First-principles data

Ir2Sn2SeS in Pc, #7 | hybrid DFT (HSE06) | cell parameter a: 6.309 Å | unit-cell edge length b: 6.267 Å | unit-cell parameter c: 6.335 Å | crystal density: 10.50 g/cc | mean nearest-neighbour (NN) spacing: 2.459 Å | cell angle beta (conventional cell): 112.3 degrees
NaHg2GaS4 in P1 | optB88-vdW (remark: doubtful: it includes the strain energy of another functional's geometry) | formation energy: -0.72 eV atom⁻¹
BaSrZn2Sn2 in P-3m1, #164 | rMS-RPBEl (remark: doubtful: it includes the strain energy of another functional's geometry) | formation energy: -0.54 eV atom⁻¹
Ti5C4N in Immm, #71, +2.25% biaxial strain in the (010) plane | OFR2 | electronic density of states near the Fermi level (within about 0.2 eV): 0.204 states/eV per atom
Pt3NiTe8 in R-3m, on the lattice of Pt3NiSe8 | PBEsol+DMFT | maximum dynamically screened moment of a d shell in the paramagnetic state: 0.077 μ_B | maximum instantaneous local moment of a d shell: 0.992 μ_B | quasi-particle mass in units of the bare band mass: 1.038
LaGeTe3 in P-31m, #162 | rev-vdW-DF2 | formation energy: -0.73 eV atom⁻¹
Nb2Ti3V4 in P-3m1, +2% biaxial strain in the (0001) plane | hybrid DFT (HSE06) | theoretical energy band gap: 0.00 eV
B5PAs2Sb2 in I-4m2, #119 | vdW-DF | formation energy: 0.14 eV atom⁻¹
Mn2Co3NiAu2N in Fmm2, #42, -1.5% biaxial strain in the (001) plane | DFT (PBEsol) | electronic density of states near the Fermi level (within about 0.2 eV): 0.708 states/eV per atom | degree of spin polarisation around EF: -23.91 % | largest atomic spin magnetic moment: 2.645 μ_B | energy difference ΔE with respect to the unstrained lattice: 5.116 meV per atom | ⟨σ∥⟩ (tension positive): -4.927 GPa
MgTi2O4 in Fd-3m, #227, -2.4% biaxial strain in the (111) plane | DFT (LDA) | electronic density of states near the Fermi level (within about 0.4 eV): 0.570 states/eV per atom
Ba2LaCoO6 in Fm-3m, #225, +1% biaxial strain in the (001) plane | hybrid DFT (HSE06) | largest atomic spin magnetic moment: 1.985 μ_B
BaSe (barium monoselenide) in P6_3/mmc, #194 | hybrid DFT (HSE06) | theoretical energy band gap: 3.20 eV [lab value: BaSe (cubic): band gap = 3.6 eV (70 K, direct)]
CsTcCl6 in R-3m | PET-MAD-S 1.6 (machine-learned potential) | V/N: 29.5 Å³/atom
Sr2FeWO6 in Fm-3m, spins alternating (111) planes | DFT (PBEsol) | magnetic moment per atom: 0.00 μB per atom
Cd3HgS4 in Amm2 | DD-PBE0 | E_onset (α = 10 μm⁻¹): 2.923 eV | reflectivity R(λ = 589 nm): 19.82 % | n at 589 nm: 2.540 | imaginary part of the refractive index at 589 nm: 0.373 | n at 193 nm: 2.184 | imaginary part of the refractive index at 193 nm: 1.356
RuCuZn2 in Pm-3m | rMS-RPBEl (remark: doubtful: it includes the strain energy of another functional's geometry) | ΔE vs. Fm-3m order: 16.66 meV per atom
Ba3In4O9 in R32, #155 | SevenNet-l3i5 (machine-learned potential) (remark: without LO-TO splitting) | highest phonon wavenumber at q = 0 (without LO–TO splitting): 623 cm⁻¹
CuGaTi2O6 in R3, #146, -1.2% biaxial strain in the (10-10) plane | DFT (PBEsol) | V/N: 9.9 Å³/atom
SnGe2 in P6_222, #180 | SCAN | formation energy: 0.35 eV atom⁻¹
LuCoAl2 in Cmcm, #63 | PBEsol+SOC | electronic density of states near the Fermi level (within about 0.2 eV): 0.668 states/eV per atom
Hf2Ni2AlAs in I-42d, #122 | DD-r²SCANH | theoretical energy band gap: 0.83 eV
Ti2Pt3S4Se6 in P3m1 | rev-vdW-DF2 | electronic density of states near the Fermi level (within about 0.4 eV): 0.371 states/eV per atom
AgP3O8 in C2/m, #12 | hybrid DFT (HSE06) | formation energy: -1.93 eV atom⁻¹
In3AuAl3Ge2 in P-62m, #189, -2.4% biaxial strain in the (10-10) plane | DFT (r2SCAN) | electronic density of states near the Fermi level (within about 0.2 eV): 0.316 states/eV per atom | ⟨σ∥⟩ (tension positive): -1.993 GPa
ScGe3O6H3 in R3m | HSEsol | theoretical energy band gap: 2.95 eV
rock-salt magnesium monosulfide | GW (G₀W₀@PBE) | theoretical energy band gap: 4.28 eV
KScSSe in R3m, #160 | DFT (PBEsol) | V/N: 23.8 Å³/atom
Ba2Sc2O5 in Pbam, #55, at 8 GPa | hybrid DFT (HSE06) | theoretical lowest direct bandgap: 4.474 eV | median optical transition energy: 10.56 eV
Al8C2S7O in Cm, #8, +1.5% biaxial strain in the (010) plane, other dimensions held | DFT (PBEsol) | harmonic mean of the directional hole effective masses: 1.054 m_0 | energy difference ΔE with respect to the unstrained lattice: 2.822 meV per atom | ⟨σ∥⟩ (tension positive): 1.656 GPa
Mg2HgS2Te in Cm, #8 | WC | formation energy: -0.95 eV atom⁻¹
LaCoGe in P4/nmm, #129, spins alternating (110) planes | hybrid DFT (HSE06) | theoretical energy band gap: 0.00 eV
MnCr2SiSe6 in R3, #146, -1% biaxial strain in the (0001) plane | DFT (PBEsol) | electronic density of states near the Fermi level (within about 0.2 eV): 0.431 states/eV per atom | degree of spin polarisation around EF: 42.72 % | largest atomic spin magnetic moment: 3.444 μ_B | energy difference ΔE with respect to the unstrained lattice: 1.561 meV per atom | ⟨σ∥⟩ (tension positive): -1.307 GPa